Calculated properties

r²SCAN on HSE06 geometries run on 4H-SiC (P63mc), F on C's site next to a vacancy of C, 4H polytype, charge 0, spin 1/2, on the quasi-cubic site of C and the quasi-cubic site of C, about C1 symmetry, nucleus: C with 4 Si at 1.86 to 1.89 Å, 4.57 Å from the atom with the most spin (remark: in a test radical the isotropic part was over 25% off the all-electron value) finished: isotropic ¹³C hyperfine coupling constant = 25.6 MHz, dipolar part of the ¹³C hyperfine interaction, (A∥ − A_iso)/2 = 0.81 MHz
r²SCAN on HSE06 geometries run on C (Fd-3m), Cl on C's site, charge 0, spin 3/2, about C2v symmetry, nucleus: C with 4 C at 1.52 to 1.55 Å, 2.29 Å from the atom with the most spin, mean of 4 alike (remark: the ground state is unsure; in a test radical the isotropic part was over 25% off the all-electron value) finished: isotropic ¹³C hyperfine coupling constant = 12.6 MHz, dipolar part of the ¹³C hyperfine interaction, (A∥ − A_iso)/2 = 1.01 MHz